1. intermetallic MgCu₂In₂ (space group Pmmn, orthorhombic): DFT (r2SCAN) states at the Fermi level 0.28 per eV per atom
2. intermetallic Li₃Cu₄Ga₂ (space group P3̄m1, trigonal): DFT (r2SCAN) mean Bader basin volume (Li) 3.2 Å³, mean Bader basin volume (Cu) 17.0 Å³, mean Bader basin volume (Ga) 17.6 Å³
3. Rb6AgCl5 (space group C2/m): r2SCAN+rVV10 formation energy -1.84 eV/atom
4. Mg₂FeTaO₆ (magnesium iron tantalum oxide) (space group P2₁/m, monoclinic): r2SCAN+U shifted to the HSE06 gap refractive index at long wavelengths 2.09, electronic permittivity 4.38, refractive index at 589 nm 2.16, birefringence at long wavelengths 0.029, birefringence at 589 nm 0.028, Abbe number 22